Formula  Space group  Method  Resistivity rise at 300 K [% per K]  Resistivity at 77 K [μΩ cm]  Resistivity of 8nm wire along best of three axes at 300 K [μΩ cm]  Current weighted mean free path at 300 K [nm]  Drude lifetime at 300 K [fs]  Electronic thermal conductivity by Wiedemann Franz at 300 K [W/(m K)]
LaRhSi  No. 198  DFT-r2SCAN  0.36  14  120  5.7  13  10